crystal  space group  functional  remark  alloy formation enthalpy from the P3̄m1 parent compounds PdSe₂ and PdS₂ [meV per atom]
trigonal ordered PdSe₁.₇₅S₀.₂₅  P3m1  PET-OMat-S (machine-learned potential)  doubtful: it includes the strain energy of another functional's geometry  2.367